Formula	Symmetry	Case	Functional	Remark	Result	measured
LiAlNi4Se8	I-4m2	neutral Se vacancy (next to 1 Al and 3 Ni), 28-atom cell, from the pure elements	r²SCAN	-	formation energy 1.5 eV	-
ditantalum silicide(101)	I4/mcm	d_slab = 9.7 Å	PBE	-	density of states within about 0.2 eV of the Fermi level 0.833 states/eV per atom	-
Mg2CdC3N6	C2/m	-	HSE06	-	calculated band gap 4.2 eV	-
face-centered cubic palladium	-	-	PBE	-	lattice constant a 3.943 Å	a = 3.89 Å (fcc)
MoV4Si3	I4/mcm	-	PBEsol	-	formation energy -0.6 eV per atom	-
Sr3As4 (strontium arsenide)	Fdd2	(010) face, d_slab = 4.4 Å	SevenNet-l3i5 (machine-learned potential)	-	surface energy 0.4 J/m²	-
rubidium trisulfide(100)	Cmc21	d_slab = 7.4 Å	PET-OMAD-S (machine-learned potential)	-	surface energy 0.2 J/m²	-
AgCuS	Pnma	-	PBEsol	-	lattice constant a 7.892 Å; lattice constant b 3.951 Å; lattice constant c 6.534 Å	-
CrB-type YGe(010)	-	d_slab = 21.5 Å	PBE	-	mean distance to the nearest neighbour 2.846 Å; distance between the film's outermost nuclei 18.91 Å; shortest distance between two atoms 2.693 Å	-
zinc metasilicate	R32	substitutional Al impurity at the Si site, 1 out of 8	PBEsol	-	substitution energy 0.6 eV	-
VSi3C4	P3m1	neutral C vacancy (site 2 of 4), 32-atom cell, from the pure elements	PBEsol	doubtful: it includes the strain energy of another functional's geometry	formation energy 2.1 eV	-
HfZrSiGeO8	I-4m2	neutral O vacancy (next to 1 Si), 36-atom cell, from the pure elements	SevenNet-0 (machine-learned potential)	-	formation energy 5.7 eV	-
BeZnO2 (beryllium zinc oxide)	I-42d	(110) face, d_slab = 9.1 Å	LDA	-	ionization potential 6.8 eV	-
ordered Al0.75Ga0.25Te0.375Se0.625	Pm	-	PBE+D3(BJ)	-	formation energy -0.5 eV per atom	-
LaYAl2O6 (lanthanum yttrium aluminum oxide)	R32	neutral Al vacancy defect, 40-atom supercell, referenced to the pure elements	MACE-MPA-0+D3(BJ) (machine-learned potential)	-	formation energy 11.7 eV	-
Zr2Rh2BiSb (zirconium rhodium bismuth antimonide)	R3m	(11-20) face, d_slab = 9.0 Å	HSE06@PBE	-	calculated smallest direct gap 0.506 eV	-